{"formula": "Nb₂Cr₂C₃", "sg": "C2/m, #12", "xc": "r2SCAN+rVV10", "formation energy per atom [eV/atom]": -0.40}
{"formula": "Cu₄₈Sn₁₅Sb", "sg": "Fmm2, #42", "xc": "r²SCAN", "formation energy per atom [eV/atom]": 0.03}
{"formula": "La₆Ir₃Ag", "sg": "Cm, #8", "xc": "r²SCAN", "formation energy per atom [eV/atom]": -0.59}
{"formula": "CdZn₇Ta₈O₂₈", "sg": "C2, #5", "xc": "r2SCANh", "formation energy per atom [eV/atom]": -2.50}
{"formula": "Ti₃Nb₂B₆", "sg": "Cmmm, #65", "xc": "GGA-PBEsol", "formation energy per atom [eV/atom]": -0.94}
{"formula": "Cr₃Si", "sg": "Pm3̄n, #223", "xc": "r²SCAN", "formation energy per atom [eV/atom]": -0.16, "experiment": "formation enthalpy -30 kcal/mol (298 K)"}
{"formula": "LiCa7V8O16", "sg": "C2/m", "xc": "HSE", "formation energy per atom [eV/atom]": -2.70}
{"formula": "Hf₃N", "sg": "R3̄c, #167", "xc": "r²SCAN", "formation energy per atom [eV/atom]": -1.03}
{"formula": "NaY(SO₄)₂", "sg": "C2/m, #12", "xc": "r2SCAN+rVV10", "formation energy per atom [eV/atom]": -2.25}
{"formula": "Ba2Au17", "sg": "R-3m", "xc": "r²SCAN", "formation energy per atom [eV/atom]": -0.31}
{"formula": "In32As32F", "sg": "P-43m", "case": "no spin", "xc": "r²SCAN", "formation energy per atom [eV/atom]": -0.16}
{"formula": "Y₈RhPd₈Bi₇", "sg": "F4̄3m, #216", "xc": "r²SCAN", "formation energy per atom [eV/atom]": -0.93}
{"formula": "AgCuHgSnTe4", "sg": "I-4", "xc": "HSE06+D3", "formation energy per atom [eV/atom]": -0.17}
{"formula": "WCr₁₁Si₂₄", "sg": "F222, #22", "xc": "r²SCAN", "formation energy per atom [eV/atom]": -0.24}
{"formula": "NbCuSi", "sg": "P4/nmm", "xc": "r²SCAN", "formation energy per atom [eV/atom]": -0.53}
{"formula": "Ti₂Fe₃Ge", "sg": "P6₃/mmc, #194", "xc": "r²SCAN", "formation energy per atom [eV/atom]": -0.38}